Simulation summary

r2SCAN meta-GGA predicts that NaBC7 (space group Pmm2) has a theoretical density of 1.94 g/cc, an energy above the convex hull of competing phases of 12 meV per atom and a cohesion energy of 6.83 eV per atom. r2SCAN meta-GGA predicts that Ru$_3$Co (space group P$\bar{6}$m2, No. 187) has a theoretical density of 11.62 g/cc, an energy above the convex hull of competing phases of 108 meV per atom, a cohesion energy of 5.80 eV per atom and a Fermi-level density of states of 0.81 per eV per atom. r2SCAN meta-GGA predicts that In$_2$Hf$_5$B$_8$ (space group P$\bar{6}$m2, No. 187) has a theoretical density of 10.73 g/cc, an energy above the convex hull of competing phases of 30 meV per atom, a cohesion energy of 6.62 eV per atom and a Fermi-level density of states of 0.30 per eV per atom. r2SCAN meta-GGA gives Bi$_2$Ca$_2$O$_7$ (space group Fd$\bar{3}$m, No. 227) a theoretical density of 6.50 g/cc, a cohesion energy of 4.44 eV per atom and a Fermi-level density of states of 0.229 per eV per atom.